With r2SCAN+rVV10, we obtain for FePbAs (P4/nmm) a net moment of 0.99 μB/atom.
With r2SCAN0, we obtain for Rb2TlScF6 (F-43m) a net moment of 0.00 μB/atom.
Calculations on ClF₅Ti₂ (Amm2) with r2SCAN+rVV10 yield a net moment of 0.00 μB/atom.
With r²SCAN, we obtain for Lu2CoTcO6 (P21/m) a net moment of 0.00 μB/atom.